Computed values

| Compound | System | Functional | Remark | Result |
|---|---|---|---|---|
| reaction CCC* → C2* + C* on Si-terminated ZrSi2(021) (axes c < a < b) | - | harmonic transition-state theory on optB88-vdW//rev-vdW-DF2 | the same calculation in rev-vdW-DF2 missed its lab check on barriers; the surface itself rearranges | log₁₀ of the forward rate constant kf (s⁻¹) at 200 °C -0.6; log₁₀ of the forward rate constant kf (s⁻¹) at 300 °C 1.8; log₁₀ of the forward rate constant kf (s⁻¹) at 400 °C 3.5; log10 of the site-normalized backward rate constant in s⁻¹ at unit coverages, 300 °C 0.5 |
| Ta(NH₂)F₅* → Ta(HF)(NH)F₄* on the N-terminated ε-TaN(101̄1) surface | - | harmonic transition-state theory on optB88-vdW//rev-vdW-DF2 | the same calculation in rev-vdW-DF2 missed its lab check on barriers; a bond is so stretched that an adsorbate may be little more than its pieces; the barrier may be far too high, as the path may not begin at the reactant's lowest pose; only an estimate, as no saddle converged | log₁₀ of the forward rate constant kf (s⁻¹) at 200 °C 0.2; log₁₀ of the forward rate constant kf (s⁻¹) at 300 °C 2.5; log₁₀ of the forward rate constant kf (s⁻¹) at 400 °C 4.0; base-10 logarithm of the reverse reaction rate constant in s⁻¹ at 300 °C 6.3 |
| surface reaction SiHCl₂_ads → SiHCl_ads + Cl_ads on CoSi₂(110), Co/Si termination | - | harmonic transition-state theory on r²SCAN+rVV10//rev-vdW-DF2 | the same calculation in rev-vdW-DF2 missed its lab check on barriers | log₁₀ of the forward rate constant kf (s⁻¹) at 200 °C 9.1; log₁₀ of the forward rate constant kf (s⁻¹) at 300 °C 9.8; log₁₀ of the forward rate constant kf (s⁻¹) at 400 °C 10.3; log10 of the site-normalized backward rate constant in s⁻¹ at unit coverages, 300 °C 9.1 |
| reaction Ru(EtCp)(dmpd)* → Ru(cyclo[C(CH2CH2)CHCHCHCH])(dmpd)* + H* on Ru(10-11) | dmpd: 2,4-dimethylpentadienyl | harmonic transition-state theory on rev-vdW-DF2 | this method missed its lab check on barriers | log₁₀ of the forward rate constant kf (s⁻¹) at 200 °C 4.5; log₁₀ of the forward rate constant kf (s⁻¹) at 300 °C 5.8; log₁₀ of the forward rate constant kf (s⁻¹) at 400 °C 6.8; log10 of the site-normalized backward rate constant in s⁻¹ at unit coverages, 300 °C -24.7; log10 of the reaction probability per gas-surface collision at 300 °C 0.0 |